DFT results

PBE gives RuNbO₄ (Cmmm) (under uniaxial strain of +1.2% in the [010] direction) a density of states within about 0.2 eV of the Fermi level of 0.710 states/eV per atom.
PBE predicts that a 2D sheet of MgZnAsCl (isotropic in-plane strain of +1%) has a mean distance to the nearest neighbour of 2.521 Å, a height between the outermost atoms of 3.554 Å, a shortest distance from Mg to its first shell of neighbours of 2.647 Å and a longest distance from Mg to its first shell of neighbours of 3.284 Å.
PBE gives GaAlNAs (R3m) (ε = +1% along [0001], all other strain components zero) a mean distance to the nearest neighbour of 2.118 Å, a shortest distance from Ga to its first shell of neighbours of 2.008 Å and a longest distance from Ga to its first shell of neighbours of 2.008 Å.
PBEsol predicts that PtNiSi (F-43m) (-1.5% biaxial strain in the (110) plane) has a volume of 13.5 Å³ per atom.
LDA predicts that BiCuSeO (P4/nmm) (remark: doubtful: the gap is so narrow that the bands may be inverted) has a mean electron mass of 0.14 electron masses.
PBE gives B2 CoGa (Pm-3m) (remark: without LO-TO splitting) a top optical phonon of 230 cm⁻¹.
PBE gives NaCl-type sodium hydride ((001)-plane biaxial strain: +2%, cell clamped out of plane) a lowest optical phonon at the zone centre (negative if imaginary) of 426.0 cm⁻¹ and a mean electronic relative permittivity of 3.125.
optB88-vdW gives TaSnS2Se2 (P3m1) (-2.4% biaxial strain in the (0001) plane) a volume of 22.5 Å³ per atom.
RPBE+SOC predicts that a sheet of NbSSe (-1.5% uniaxial strain in its plane, at right angles to a shortest lattice vector) (remark: doubtful) has a work function of 5.50 eV.
SevenNet-l3i5 (machine-learned potential) predicts that ZrGe₂SiO₈ (Pmmm) has a volume of 10.4 Å³ per atom.
PBE predicts that ZrSiC₂ (Cm) (under 3 GPa pressure) has a calculated band gap of 0.29 eV.
PBE predicts that VN (P-6m2) (on the lattice of NbN) (remark: doubtful) has a density of states within about 0.2 eV of the Fermi level of 0.208 states/eV per atom.
PET-OMAD-S (machine-learned potential) gives W₂MoO₉ (Cmmm) ((001) plane strained biaxially by -0.8%) a volume of 14.8 Å³ per atom.
PBE predicts that KErH₂ (P3̄m1) (with the lattice vectors of KLaH₂) has a calculated band gap of 0.00 eV.
PBEsol gives Cs₂SiCl₂F₄ (I4/mmm) ((110) plane strained biaxially by -0.5%) a volume of 22.3 Å³ per atom.
PBE predicts that antiperovskite Cr₃GaN (under uniaxial strain of +3% in the [111] direction) has a volume of 11.3 Å³ per atom.
PBEsol gives NiAgCu4 (R-3m) a density of states within about 0.2 eV of the Fermi level of 0.466 states/eV per atom.
LDA predicts that Hg₅Se₂Te₃ (I4̄m2) has a volume of 32.1 Å³ per atom.
PBE gives TbCo₄P₁₂ (Im3̄) an energy of formation of -0.55 eV per atom.
LDA gives PbSnNF (Amm2) a calculated smallest direct gap of 1.086 eV.
PBE predicts that MgZn₃O₄ (P3m1) ((0001) plane strained biaxially by +3%) has a lattice constant a of 3.391 Å, a lattice constant c of 20.38 Å, a density of 4.654 g/cm³, a mean distance to the nearest neighbour of 2.022 Å, a shortest distance from O to its first shell of neighbours of 2.013 Å and a longest distance from O to its first shell of neighbours of 2.035 Å.
PBEsol gives KLaHfTiO₆ (Pmm2) (remark: doubtful) a hole mass (harmonic mean over directions) of 1.814 m_e.
PBEsol predicts that PbHg₂ZnTe₄ (Pmm2) ((001) plane strained biaxially by +1%) has a volume of 35.2 Å³ per atom.
PBE predicts that ZnSnSSe (P3m1) has a hole mass (harmonic mean over directions) of 0.304 m_e.
PBE predicts that KAsO3 (Fd-3m) (at 4 GPa) (remark: doubtful: the gap is so narrow that the bands may be crossed or inverted) has a calculated smallest direct gap of 0.555 eV.
r2SCAN predicts that NaMn₅O₈ (Pmna) has a net moment of 1.43 μB per atom.
PBE+D3(BJ) gives LaYTe₆ (Amm2) a longest distance from Te to its first shell of neighbours of 3.376 Å.
PBE predicts that a 2D sheet of tin monoxide (SnO) (+4.8% uniaxial strain along the shortest lattice vector, other dimensions fixed) (remark: without LO-TO splitting) has a top optical phonon of 484 cm⁻¹.
PBE gives B20 cobalt monosilicide (P2₁3) an energy of formation of -0.58 eV per atom. As measured, CoSi (P213) has a formation enthalpy of -100.8 kJ/mol (298 K).
LDA predicts that ScAlSe₃ (P6₃/mmc) (remark: doubtful: it includes the strain energy of another functional's geometry) has an energy of formation of -1.15 eV per atom.
PBE gives SnSiGe₂ (P3m1) (remark: doubtful: it includes the strain energy of another functional's geometry) an energy of formation of 0.12 eV per atom.
PBEsol gives LaSrAlTiO₆ (F4̄3m) a volume of 11.2 Å³ per atom.